DFT results

DFT-PBEsol predicts that Nb<sub>2</sub>MoRu intermetallic (space group P4/mmm) has a density of states within about 0.4 eV of the Fermi energy of 0.557 states/eV per atom.
DFT-PBEsol gives a neutral Ba vacancy in Ba2LuBiO6 (space group C2/m) (30-atom cell) (remark: doubtful: the result may have an error that comes from the set-up or the analysis) a calculated largest energy gap near the Fermi level of 2.164 eV.
PBEsol+DMFT predicts that Ni10PbSiAs2 (space group I4/mmm) has a largest long-lived d-shell local moment in the paramagnetic state of 0.073 μ_B, a maximum instantaneous local moment of a d shell of 0.991 μ_B and a quasiparticle mass enhancement of 1.401.
DFT-PBEsol predicts that an In dopant on a Zn site (site 2 of 2) in CdZn<sub>3</sub>Se<sub>4</sub> (cadmium zinc selenide) (space group Pmm2) (1/12 substitution) has a substitution energy of 1.3 eV.
HISS predicts that the (110) surface of Cd2ZnSSe2 (space group Cmc21) (18.6 Å film) (remark: doubtful: it includes the strain energy of another functional's geometry) has a surface energy of 0.8 J/m².
DFT-HSE06 predicts that a Re dopant on a Zr site in ZrO<sub>2</sub> (zirconium oxide) (space group P4<sub>2</sub>/nmc) (1/16 substitution) (remark: doubtful: two programs disagree under PBEsol) has a highest spin moment of any atom of 0.601 μ_B.
r2SCAN+D3(BJ) predicts that a two-dimensional crystal of In<sub>8</sub>Te<sub>2</sub>Se<sub>3</sub>S<sub>3</sub> (space group Cm) (2 monolayers) (remark: doubtful) has an electron affinity χ of 4.2 eV.
DFT-r2SCAN predicts that Zr substituting for Hf in β-HfMo2O8 (space group C2/c) (1 in 4) has a calculated largest energy gap near the Fermi level of 3.320 eV and a calculated highest occupied to lowest unoccupied eigenvalue gap of 3.320 eV.
DFT-HSE06 predicts that the (10-10) facet of CaLa<sub>2</sub>Ag<sub>6</sub> intermetallic (space group P6/mmm) (14.3 Å thick film) has a calculated band gap of 0.0 eV.
DFT-HSE06 predicts that Cd<sub>4</sub>ZnHgTe<sub>6</sub> (cadmium zinc mercury telluride) (space group P1) has a calculated band gap of 1.3 eV.
DFT-r2SCAN gives the (10-10) surface of BaPt2In (space group P63/mmc) (8.0 Å film) a surface energy of 1.2 J/m².
DFT-r2SCAN gives a neutral La vacancy defect (site 3 of 3) in La<sub>5</sub>Ir<sub>2</sub>O<sub>12</sub> (lanthanum iridium oxide) (space group C2/m) (38-atom cell, chemical potentials of the pure elements) (remark: doubtful) an E<sub>form</sub> of 11.3 eV.
DFT-HSE06 predicts that Mg<sub>4</sub>CuGa intermetallic (space group C2/c) has a calculated band gap of 0.0 eV.
DFT-r2SCAN predicts that Ga4NP2Sb (space group P3m1) has a density of states within about 0.2 eV of the Fermi energy of 0.093 states/eV per atom.
EAM (force field) gives NiAg<sub>3</sub>Al intermetallic (space group Cm) a volume per atom of 16 A^3/atom.
DFT-r2SCAN gives the (110) facet of MnAgZn intermetallic (space group P4/nmm) (5.9 Å thick film) a mean nearest-neighbour distance of 2.484 Å, a film thickness (nucleus to nucleus) of 4.173 Å and a separation of the closest pair of atoms of 2.124 Å.